Compound & Symmetry & Case & Method & Remark & Result \\
\hline
niobium (Nb) & Im-3m & pure shear stress on the (110) plane in the [001] direction & r2SCAN meta-GGA & the structure may change to another form before the highest stress & volume strain ε$_{V}$ under 21% applied shear strain 1.0 %; volume strain ε$_{V}$ under 24.5% applied shear strain 1.5 %; volume strain ε$_{V}$ under 28% applied shear strain 2.1 %; volume strain ε$_{V}$ under 31.5% applied shear strain 2.6 % \\
zinc blende ZnO doped with Ga on 12.5% of cation sites, charge-compensated by cation vacancies on 6.25% of cation sites & - & zero pressure, one Zn$_{39}$Ga$_{6}$O$_{48}$ SQS & HSE06 on r²SCAN+rVV10 geometries & not checked against measurements & E$_{VBM}$ − E$_{VBM}$(wurtzite), aligned at the anions 0.06 eV; CBO with respect to the wurtzite phase (anion-aligned, positive if higher than in wurtzite) -0.12 eV \\
In$_{2}$O$_{3}$ in the amorphous state & - & O atom (bonded to 4 In at 2.11 to 2.30 Å), sample 5, generated by quenching, no defect introduced & r²SCAN with semicore states & such values missed their lab check; a learned potential made the glass & ¹⁷O quadrupole coupling C_Q (eQV_zz/h) 2.15 MHz \\
monoclinic HfO$_{2}$, space group P21/c, doped with strontium (6.25% of cation sites) and containing 3.12% compensating oxygen vacancies & - & in-plane lattice fixed to the polar phase's (111) plane at 0% biaxial strain, most stable orientation of this phase, one Hf$_{30}$Sr$_{2}$O$_{62}$ special quasirandom structure & r2SCAN meta-GGA & not checked against measurements; the monoclinic phase is strongly distorted & energy relative to the polar o-phase (Pca2_1) film 21.7 meV per formula unit \\
Si(100)-(2×1) with every dimer capped by one OH and one H, the OH groups aligned on one side of the row & - & Ti atom (in C4H12O4Ti; bonded to 4 O, and to O of the surface) of reacted Ti(OMe)4 (turned into C4H13O5Ti (with OH from the slab, on Si)), at a coverage of 0.85/nm² & HSE06 ΔSCF on r²SCAN+rVV10 geometries & not checked against measurements; the surface is metastable, as it has a lower form; other products may be lower; less sure, as electrons probably drifted into a level that the hole pulls down; less sure for a transition metal in a compound & core-level Ti 2p3/2 binding-energy shift (relative to Ti bonded to 4 O in gaseous Ti(OMe)4) -1.04 eV \\
Ta$_{2}$AlC & P6$_{3}$/mmc & N bound to the Ta vacancy, N adjacent to 3 Al and 1 Ta & r2SCAN meta-GGA & - & net Bader charge of nitrogen -2.24 e; QTAIM atomic basin volume of N 15.4 Å3 \\
GaF$_{3}$(01-12) with an extra GaF$_{3}$ formula unit & - & reaction GaBr2* + F* + HBr(g) → GaBr3* + HF(g) at the added Ga atom (originally bonded to 6 F), in-plane supercell area: 2.01 nm2 & r²SCAN+rVV10 & not checked against measurements; a state may be metastable & energy of reaction for ligand uptake -0.15 eV \\
a 6-atom Fe cluster on β-Si3N4(10-10) with 4.5 NH2 and 4.5 NH per nm² & - & lowest form found, unreacted with the surface & GGA-PBEsol & the same calculation in r2SCAN+rVV10 missed its lab check & energy per atom above the bulk-metal reference 2.09 eV; cluster binding energy per atom with respect to atoms in vacuum (> 0 if bound) 3.57 eV \\
wurtzite aluminum nitride & - & Sc substituting for Al neighboring Y substituting for Al (ScAl–YAl), ground-state configuration in each charge state & HSE06 hybrid DFT & the pair may not be bound; not checked against measurements & relaxation volume of the defect with charge +1, electron chemical potential at the VBM 19.0 Å3; relaxation volume in charge state +1 with the Fermi level at the conduction band minimum 26.0 Å3; change in formation energy per unit tensile biaxial strain in the (001) plane for charge state +1 with the Fermi level at the valence band maximum -386 meV/%; minimum ∂E$_{form}$/∂ε over orientations, uniaxial tension along [100] with lateral relaxation, charge state +1, Fermi level at E$_{v}$ -146 meV/%; max ∂E$_{form}$/∂ε for [100] uniaxial stress, tension positive, maximum taken over orientations, charge state q = +1, ε$_{F}$ = VBM -126 meV/% \\
N on O's site near the interface of amorphous SiO2 on amorphous InGaZnO4 & - & 2.5 Å into the amorphous InGaZnO4 from interface 1, at a site bonded to 1 Ga + 1 In + 1 Zn, Fermi level at the VBM of amorphous InGaZnO4, against N2 molecules and O2 molecules & HSE06 hybrid DFT & one site in one model; includes a wider rearrangement of the stack; not converged with the cell's size; an unsure charge correction; its depth differs with its charge; not checked against measurements & defect formation energy E$_{f}$ for q = +5 -4.30 eV \\
amorphous ZrF4 & - & reaction Zr(OCH3)* + F* + Si(CH3)3(OCH3)(g) → Zr(OCH3)2* + SiF(CH3)3(g) at a top Zr atom (originally bonded to 6 F), 1.39 nm² cell & RPBE//r²SCAN+rVV10 & not checked against measurements; one site of one small amorphous model & energy of reaction for ligand uptake -0.11 eV \\
a 6-atom Ag cluster on Rh(111) & - & unreacted with the surface & GGA-PBEsol & the same calculation in r2SCAN+rVV10 missed its lab check & heaped or upright minus flat-lying energy difference 0.70 eV \\
aqueous In–P oxidation reaction between Br$_{2}$ and the In(OH)$_{2}$(H$_{2}$O)–PH$_{2}$ molecular cluster model of InP & - & 1 M etchant, +3 explicit H2O, multi-step oxidation & ωB97M-V/SMD//B3LYP-D4 & this method missed its lab check; no saddle was found, so a constrained structure stands in for it; in ωB97M-V/SMD it lies below a neighboring minimum, so is no barrier from that side; includes the metal's uptake of water; the metal may hold too few waters & Gibbs free energy of TS2 (P–Br bond formation) relative to the separated reactants at 25 °C -167.9 kJ mol⁻¹ \\
fluorine-doped 2H-MoTe$_{2}$ (P63/mmc) at a doping concentration of 1.6×10²¹ cm⁻³ (6.25% of Te sites) & - & bulk layered crystal, periodic neutral dopants, undoped r2SCAN+rVV10 lattice, site symmetry 3m, no SOC & TASK on r²SCAN+rVV10 geometries & not checked against measurements; another form is close in energy, and other methods may prefer it & theoretical mean height above the valence band edge of the minority-spin impurity band in the forbidden gap 0.93 eV; theoretical lowest energy of the in-gap impurity band in the minority-spin channel with respect to the valence band edge 0.55 eV; theoretical height of the minority-spin in-gap dopant band top above the VB edge 1.57 eV; filling fraction of the minority-spin dopant-induced band in the bandgap 2 %; percentage fluorine character of the dopant-induced in-gap band in the minority spin channel 1 %; degree of localisation of the minority-spin in-gap impurity band on the atoms neighbouring F 62 % \\
amorphous SiO$_{2}$ with 4.1 OH/nm² & - & band of the rock of CH3 bonded to C (mixed with the C-C stretch of CH3 bonded to C; one mode per cell) at the reacting site before the step (O)2Hf(NEtMe)2* + H2O → (O)2Hf(NEtMe)(OH)* + HNEtMe (earlier: Hf(NEtMe)4 binds at O-H and loses NEtMe as HNEtMe, then the grafted group loses NEtMe as HNEtMe to another O-H), slab model with a cell area of 1.5 nm² & rev-vdW-DF2 & such values missed their lab check in r2SCAN+rVV10; one small patch, and a learned potential made the glass & band position (harmonic approximation) 1045 cm-1 \\
F/a-HfO$_{2}$ at 6.7 F atoms nm⁻² & - & surface Hf atom (bonded to 5 O and F, and to F of the adsorbate; 3.2 Å below the adsorbate-free surface's top heavy atom; one of 2 alike) beside reacted XeF2 (split into Xe (with no bond to the surface) and 2 × F (on Hf)), at a coverage of 0.84/nm² & HSE06 ΔSCF on r²SCAN+rVV10 geometries & its lab check passed, but had no case like this; one small patch, and a learned potential made the glass; the surface is metastable, as it has a lower form; its calibration, in a metal, may not carry over; other products may be lower; less sure for a transition metal in a compound & Hf 4f7/2 BE (vs. E$_{vac}$ of the adsorbate-free surface, one-point calibration to experiment) 22.32 eV \\
hexagonal lanthanum oxide & - & Ge substituting for La neighboring Y substituting for La (GeLa–YLa), charge 0, spin 1/2, about Cs symmetry, nucleus: Y with 7 O at 2.24 to 2.55 Å, part of the defect, 3.41 Å from the atom with the most spin & HSE06 hybrid DFT & this charge is never the stable one & local spin population from Voronoi analysis 0.003 electrons; atomic d spin population ρ$_{d}$ (PAW sphere) 0.003 electrons \\
α-alumina & R-3c & F substituting for O neighboring Hf substituting for Al (FO–HfAl), ground-state configuration in each charge state & HSE06 hybrid DFT & the supercell may bias an open shell's anisotropy; its two charges lie on unlike sites or axes; a charge isn't stable at this strain; not checked against measurements & thermodynamic transition level ε(0/-1) relative to the valence band maximum under -2% biaxial strain in the (001) plane 6.365 eV \\
HF-containing peracetic acid (aq) oxidation of the Ge-Si bond of Ge(SiH$_{3}$)$_{2}$(OH)-SiH$_{3}$ (SiGe cluster model) & - & 3 more explicit waters, c(etchant) = 1 mol/L, etchant preassembled, oxidation in one step & ωB97M-V/SMD//B3LYP-D4 & this method missed its lab check; the change with temperature is unreliable; ωB97M-V's barriers for Ge and SiGe are far above those from measured etch rates & effective activation Gibbs energy at 80 °C (maximum rise above the lowest preceding minimum, reactants and off-path minima included) 82.9 kJ mol⁻¹; log10 of the pseudo-first-order Eyring rate constant per bond in s⁻¹ at 80 °C and 1 mol/L preassociated etchant 0.6 \\
H_i close to the Ge(001)–SiO$_{2}$ boundary & - & 1.0 Å deep in the amorphous SiO$_{2}$ measured from interface #2, number of O bonds 1 for charge +1 e and 1 for charge -1 e & HISS & one site in one model; shallow levels aren't counted; includes a wider rearrangement of the stack; the H stays a proton, with its electrons on the stack's own atoms & ground-state charge state in the p-type limit (E$_{F}$ at the Ge VBM) 1 e; defect charge state with the Fermi level at the Ge conduction band edge -1 e \\
rock-salt magnesium oxide & - & N substituting for O neighboring N substituting for O (NO–NO), charge +2, spin 1, about D2h symmetry, nucleus: Mg with 4 O at 1.91 to 2.17 Å and 2 N at 2.01 to 2.03 Å, 2.01 Å from the atom with the most spin, mean of 2 alike & r²SCAN on HSE06 geometries & - & ²⁵Mg quadrupolar coupling constant C$_{Q}$ 11.0 MHz; local spin population from Voronoi analysis 0.032 electrons \\
monoclinic zirconia & P2$_{1}$/c & C substituting for O neighboring Sc substituting for Zr (CO–ScZr), charge 0, spin 1/2, on the O site with 3 Zr at a mean 2.09 Å, about C1 symmetry, nucleus: Zr with 6 O at 2.11 to 2.29 Å and 1 C at 2.22 Å, 2.22 Å from the atom with the most spin & HSE06 hybrid DFT & this charge is never the stable one; the isotropic part is numerically unsure by about 3 MHz; the isotropic part lacks core polarization & isotropic ⁹¹Zr HFCC -20.6 MHz \\
gaseous TaCl3(OMe) & - & name: trichloro(methoxo)tantalum & CCSD(T)//ωB97X-D3(BJ) & not checked against measurements & VIE 7.16 eV; adiabatic ionization potential 6.38 eV; vertical electron affinity 0.75 eV; EA_adiab 1.71 eV; anion VDE 2.43 eV \\
zinc-blende ZnSe & - & N substituting for Se neighboring a Se-site vacancy (NSe–VSe), net charge +1 e & r2SCAN meta-GGA & - & Bader effective charge of an individual Zn atom at a distance of 1.6 Å from the defect center 0.89 e; 2-atom average of the Zn net atomic charge (Bader) at 2.8 Å from the defect center 0.93 e; Bader effective charge of an individual Se atom at a distance of 3.3 Å from the defect center -0.82 e; 2-atom average of the Zn net atomic charge (Bader) at 3.7 Å from the defect center 0.77 e; Bader effective charge of an individual Zn atom at a distance of 3.9 Å from the defect center 0.90 e; 2-atom average of the Se net atomic charge (Bader) at 4.4 Å from the defect center -0.81 e \\
ruthenium (Ru) & P6$_{3}$/mmc & cleavage along a (0001) plane doped with Cr at Ru sites, Cr coverage 3.95 atoms nm⁻² or 1 per 4 primitive 1×1 cells, no net cell charge, cleavage through a 2.13 Å interlayer gap & PBEsol on rescaled r²SCAN geometries & not checked against measurements; may be of another magnetic state & change in unrelaxed cleavage energy per Cr atom with respect to the pristine crystal 0.14 eV; peak cohesive stress in unrelaxed cleavage, approximated by the stress at r2SCAN's peak-stress opening 42.1 GPa; relative change in maximum cleavage stress with respect to the pristine crystal, estimated at the separation where the r²SCAN traction peaks 0.0 % \\
uncovered (0001) face of titanium & - & Si atom (in SiH3; bonded to 3 H, and to 3 Ti of the surface) of the adsorbed product of the step SiH4 → SiH3* + H*, at a coverage of 0.84/nm² & PBEsol ΔSCF on r²SCAN+rVV10 geometries & its lab check passed, but had no case like this; the product may have lower forms & Si 2p3/2 BE (vs. E$_{F}$, one-point calibration to experiment) 99.50 eV \\
an extra Ti atom in organosilicate glass (SiCOH) with two methyl groups to three Si & - & charge +1, mean over cells & r2SCAN meta-GGA & the glass is a bond-switching model; an electronic state is unsure & Bader charge of titanium (Ti) at the saddle point of the diffusion hop 1.52 e; M$_{tot}$ at the migration TS 1.5 Bohr magnetons; nearest-neighbor distance of Ti at the transition state of migration 1.99 angstrom; strain energy of the glass at the transition state of migration 5.97 eV \\
Si–O bond cleavage by aqueous F⁻ in the low-k organosilicate cluster model Si(CH$_{3}$)(OH)$_{2}$-OSiH$_{3}$ & - & no additional explicit H2O molecules, 1 mol/L etchant, associative route & PBE0-D3(BJ)/SMD//B3LYP-D4 & this method missed its lab check; with so few waters the barrier may be far off & Gibbs free energy barrier at 25 °C (largest rise from the reactants or any preceding minimum) 39.3 kJ mol⁻¹; log10 k (Eyring, per bond, k in s⁻¹, 25 °C, 1 M etchant) 5.9 \\
amorphous gallium zinc oxide with an atomic Ga:Zn ratio of 1:5 & - & Zn atom (bonded to 5 O at 1.91 to 2.27 Å), sample 5, generated by quenching, no defect introduced & LAK on r²SCAN geometries & such values missed their lab check; a learned potential made the glass & nuclear quadrupole coupling constant C_Q of ⁶⁷Zn -27.9 MHz \\
Si nitride Si-N scission by HF (SiF$_{3}$-NHSi(NH$_{2}$)$_{3}$ cluster, aqueous phase) & - & explicit solvation by 3 further H2O, 1 mol dm⁻³ etchant, by an associative mechanism & ωB97M-V/C-PCM//B3LYP-D4 & this method missed its lab check; another path, with a much lower barrier, may be taken instead; ωB97M-V's Si-N barriers are far below those from measured etch rates & Gibbs free energy barrier at 25 °C (largest rise from the reactants or any preceding minimum) 45.6 kJ mol⁻¹; log10 k (Eyring, per bond, k in s⁻¹, 25 °C, 1 M etchant) 4.8 \\
uncovered (111) face of iridium & - & Co atom (bonded to 6 C, and to 3 Ir of the surface) of intact adsorbed CoCp2, at a coverage of 0.98/nm² & PBEsol ΔSCF on r²SCAN+rVV10 geometries & its lab check passed, but had no case like this; partly dissociated, with a bond stretched by over 18%; may be in another magnetic state; its calibration, in a metal, may not carry over; less sure for a transition metal in a compound & Co 2p3/2 BE (vs. E$_{F}$, one-point calibration to experiment) 778.30 eV \\
WC-type tantalum nitride & - & diffusion of the Pt$_{Ta}$-V$_{Ta}$ complex, path: the lowest for long-range travel within one plane & GGA-PBEsol & not checked against measurements & lowest eigenvalue of the saddle-point elastic dipole tensor relative to the orientation-averaged ground state (positive for lattice expansion) -0.1 eV; intermediate principal value of the saddle-point elastic dipole tensor relative to the orientation-averaged ground state (positive = expansive) 1.6 eV; largest eigenvalue of ΔP$_{ij}$ = P$_{ij}$(saddle) − ⟨P$_{ij}$(ground state)⟩ averaged over orientations (positive for lattice expansion) 15.3 eV \\